Crystal & Symmetry & Case & Functional & γ$_{surf}$ [J/m²] \\
\hline
GaZr$_4$N$_4$(0001) & R3m & - & r²SCAN & 1.30 \\
TaNi4Be & R3m & (21-31) surface, no spin & r²SCAN & 2.79 \\
Sr3Pt2Cu & Pnma & (001) surface & r²SCAN & 0.68 \\
KZr$_2$Nb$_2$Ge$_2$O(001) & P4/nmm & - & r²SCAN & 0.21 \\